DFT results

At the vdW-DF-C09 level, a (10-10)-oriented surface of hexagonal In3PtIr2Mg3 (P-62m, No. 189) (13.2 Å thick film) shows a density of states within about 0.2 eV of the Fermi energy of 0.419 states/eV per atom.

At the vdW-DF level, a (100)-oriented surface of tetragonal CuPtW (P4/nmm, No. 129) (6.9 Å thick film) shows a density of states within about 0.2 eV of the Fermi energy of 0.647 states/eV per atom.

At the r2SCAN+D3(BJ) level, a sheet of SrTl2O2 (R-3m) (2 layers) shows a cleaving energy of 0.38 J/m².

According to r2SCAN+rVV10, a (100)-oriented surface of tetragonal Sr2RaF6 (I4/mmm, No. 139) (8.4 Å thick film) has a calculated electronic band gap of 6.08 eV.

At the hybrid DFT (HSE06) level, a (110)-cut slab of InZnPt (slab thickness of about 11 Å) shows a calculated electronic band gap of 0.00 eV.

At the DFT (r2SCAN) level, a (110)-oriented surface of monoclinic GaBaLiP2 (C2/m, No. 12) (7.6 Å thick film) shows a CBM depth below vacuum of 2.82 eV.

According to mBJ, a neutral Ge vacancy (site 1 of 4) in tetragonal ordered Ge0.875Si0.125 (P-4m2, No. 115) (32-atom supercell) has a calculated gap between the highest occupied and lowest unoccupied levels of 0.000 eV.

According to DFT (r2SCAN), neutral Ti on the Zr site (site 2 of 2) in trigonal ordered Zr0.5Ti0.5N (P-3m1, No. 164) (48-atom supercell, referenced to the pure elements) has a ΔE_f of 0.08 eV.

At the DFT (r2SCAN) level, a (101)-oriented surface of tetragonal Ir5TiSc4 (P4/mmm, No. 123) (12.2 Å thick film) shows a ⟨d_NN⟩ of 2.638 Å, a slab thickness between the outermost nuclei of 11.65 Å and a minimum nearest-neighbour distance of 2.400 Å.

At the HSE06+D3 level, an atomically thin sheet of orthorhombic ZnSbI (Cmcm, No. 63) (layer number N = 1) shows a ⟨d_NN⟩ of 2.649 Å, a distance between the outermost atomic planes of 7.801 Å, a lattice parameter a of 4.150 Å and a lattice parameter b of 4.614 Å.

According to DFT (r2SCAN), the (110) surface of Mg5PdAg4 (P4/mmm) (9.2 Å film) has an E_vac − E_F of 4.07 eV.

According to WC, ramsdellite TiO2 (Pnma) has a calculated maximum bandgap in the neighbourhood of the Fermi energy of 2.460 eV and a calculated gap between the highest occupied and lowest unoccupied levels of 2.460 eV. Experimentally, TiO2 (anatase, I41/amd) has a band gap of 3.2 eV (bulk).

At the vdW-DF3-opt2 level, a (100)-cut slab of SrTeO4 (about 8 Å thick, with sulfur in place of the outermost oxygen) shows an E_vac − E_F of 5.46 eV.

At the DFT (PBEsol) level, neutral H in an interstitial position in trigonal CoIrSrO6 (P312, No. 149) (27-atom supercell) shows a density of states within about 0.4 eV of the Fermi energy of 0.651 states/eV per atom, a spin polarisation near the Fermi level of -0.30 %, a cell spin magnetic moment of 1.173 μ_B and a highest spin moment of any atom of 0.301 μ_B.

At the hybrid DFT (HSE06) level, a neutral Hf vacancy (site 3 of 3) in orthorhombic SnRu6Hf5 (Immm, No. 71) (24-atom supercell, referenced to the pure elements) (remark: doubtful: it includes the strain energy of another functional's geometry) shows a ΔE_f of 6.02 eV.

At the r2SCAN+rVV10 level, a Li-for-Ge substitution in tetragonal Zr3GeO8 (I-42m, No. 121) (1/4 substitution) shows a cell spin magnetic moment of 3 μ_B and a highest spin moment of any atom of 0.469 μ_B.

At the hybrid DFT (HSE06) level, rhombohedral ordered CdHf0.5Ti0.5O3 (R3, No. 146) shows a median optical transition energy of 9.163 eV and an enthalpy of mixing ΔH_mix from the R-3 end members CdHfO3 and CdTiO3 of 6.146 meV/atom.

According to DFT (PBEsol), a (110)-cut slab of Cu2PdSc2 (approximately 12 Å thick, indexed in the ordered unit cell, with Au on the outermost Cu sites) has a density of states within about 0.2 eV of the Fermi energy of 0.590 states/eV per atom.

At the HSE12 level, Rb9BaCu2Sb4 (P1) (middle pair) (remark: doubtful: the moment doesn't fit the electron count, so bands are partly filled on this k-mesh) shows a calculated maximum bandgap in the neighbourhood of the Fermi energy of 1.036 eV, a calculated gap between the highest occupied and lowest unoccupied levels of 0.000 eV, a cell spin magnetic moment of 1.001 μ_B and a highest spin moment of any atom of 0.138 μ_B.

According to rVV10, a neutral As vacancy in monoclinic TeAsI (C2/m, No. 12) (36-atom supercell, referenced to the pure elements) has a ΔE_f of 1.39 eV.

At the r2SCAN+rVV10 level, Ti substituting for Cr in MgMnCr4Se8 (I-4m2) (1 in 8) shows a cell spin magnetic moment of 32 μ_B and a highest spin moment of any atom of 4.361 μ_B.

At the hybrid DFT (HSE06) level, Sb substituting for As (8-fold site) in Nb4Rh5As5 (I-4) (1 in 15) shows a calculated maximum bandgap in the neighbourhood of the Fermi energy of 1.442 eV and a calculated gap between the highest occupied and lowest unoccupied levels of 1.442 eV.

According to DFT (PBEsol), a neutral Cd vacancy in Yb2CdS4 (I41/amd) (28-atom cell, from the pure elements) has a ΔE_f of 3.55 eV.

At the HISS+SOC level, a (110)-oriented surface of tetragonal InAgAu (I4mm, No. 107) (10.1 Å thick film) shows a calculated electronic band gap of 0.00 eV.